First-principles data

r²SCAN+rVV10 gives layer-ordered wurtzite GaN with Sc on 41.7% of cation sites, all in every second (0001) cation layer (stress-free, Ga28Sc20N48 cell, uniform polarization reversal through the layered hexagonal structure) a spontaneous polarization Ps (half the switched charge along c) of 113.4 μC/cm², a mean anion displacement between the two polarization states, relative to the cations of 1.191 Å and an effective charge per anion over the polarization reversal path of -2.98 e.